Calculated properties

Compound; Space group; Case; Method; Remark; Result
2H-AlN; -; Be–Si defect pair (BeAl–SiAl), lowest-energy configuration for each charge state; HSE06; not checked against measurements; "relaxation volume (charge 0) -7.7 Å³; slope of the formation energy with tensile biaxial strain in the (001) plane (charge 0) 156 meV/%; slope of the formation energy with tensile strain under uniaxial stress along [100] (charge 0, minimum over orientations) 50 meV/%; slope of the formation energy with tensile strain under uniaxial stress along [100] (charge 0, maximum over orientations) 63 meV/%"
monoclinic HfO2; P21/c; N on O's site next to Sc on Hf's site, in its lowest form at each charge; HSE06; "the spin is unsure; not checked against measurements"; "relaxation volume (charge +2, Fermi level at the valence band top) 1.8 Å³; relaxation volume (charge +2, Fermi level at the conduction band bottom) 1.9 Å³; slope of the formation energy with tensile biaxial strain in the (001) plane (charge +2, Fermi level at the valence band top) -22 meV/%; slope of the formation energy with tensile strain under uniaxial stress along [100] (charge +2, Fermi level at the valence band top) -19 meV/%"
rutile GeO2; P42/mnm; Cd on Ge's site, in its lowest form at each charge; HSE06; not checked against measurements; "relaxation volume (charge -2, Fermi level at the valence band top) 16.2 Å³; relaxation volume (charge -2, Fermi level at the conduction band bottom) -0.7 Å³; slope of the formation energy with tensile biaxial strain in the (001) plane (charge -2, Fermi level at the valence band top) -282 meV/%; slope of the formation energy with tensile strain under uniaxial stress along [100] (charge -2, Fermi level at the valence band top) -77 meV/%"
intermetallic CuAl; C2/m; F at a vacancy of Cu near Cu on Al's site, in place of one Al atom on the 2d site, with β = 125°; r²SCAN; another form has nearly the same energy; "relaxation volume (240-site supercell) 0.6 Å³; distance from the defect atom to the nearest Al atom 1.79 Å; Bader charge of the F defect atom -1.03 e"